DFT results

Compound & Symmetry & Theory & Result \\
\hline
Ac4 Br5 Ir1 & Immm & r²SCAN+rVV10 & resistivity times mean free path along worst axis 433 ×10⁻¹⁶ Ω m² \\
Bi3 Fe2 & R-3c & r²SCAN & resistivity times mean free path along worst axis 27.2 ×10⁻¹⁶ Ω m² \\
Ag1 Sr4 Zn3 & Pmm2 & r²SCAN & resistivity times mean free path along worst axis 39.3 ×10⁻¹⁶ Ω m² \\
Au7 Ge2 In2 & C2/m & r²SCAN & resistivity times mean free path along worst axis 20.4 ×10⁻¹⁶ Ω m² \\
Ir1 Pd1 Ta2 & P4/mmm & r²SCAN & resistivity times mean free path along worst axis 10.8 ×10⁻¹⁶ Ω m² \\
Sc4Pt2Al & R-3m & r²SCAN & resistivity times mean free path along worst axis 28.4 ×10⁻¹⁶ Ω m² \\
Mn3 Rh5 & Amm2 & r²SCAN & resistivity times mean free path along worst axis 13.6 ×10⁻¹⁶ Ω m²; spin polarisation of current -7 % \\
Al2 Ir2 Sc1 & P4/mbm & r²SCAN & resistivity times mean free path along worst axis 14.0 ×10⁻¹⁶ Ω m²; spin polarisation of current 3 % \\
Cu2 Zn4 Zr3 & Cccm & r²SCAN & resistivity times mean free path along worst axis 19.5 ×10⁻¹⁶ Ω m²; spin polarisation of current -5 % \\
Nb1 Se8 Ti3 & R-3m & r²SCAN+rVV10 & resistivity times mean free path along worst axis 137 ×10⁻¹⁶ Ω m² \\
Ga2 La1 Mg4 & Cmmm & r²SCAN & resistivity times mean free path along worst axis 18.0 ×10⁻¹⁶ Ω m² \\
Au1 Mn1 Zr2 & P4/mmm & r²SCAN & resistivity times mean free path along worst axis 13.2 ×10⁻¹⁶ Ω m²; spin polarisation of current 39 % \\
LaAg8Al4 & I4/mmm & r²SCAN & resistivity times mean free path along worst axis 17.3 ×10⁻¹⁶ Ω m² \\
S1 Sb1 Sc4 Se2 & P2/m & r²SCAN & resistivity times mean free path along worst axis 26.0 ×10⁻¹⁶ Ω m² \\
Al6 Nb1 Ti5 & Immm & r²SCAN & resistivity times mean free path along worst axis 23.6 ×10⁻¹⁶ Ω m²; spin polarisation of current -6 % \\
Al1 Au5 Bi1 & P4/mmm & r²SCAN & resistivity times mean free path along worst axis 14.9 ×10⁻¹⁶ Ω m² \\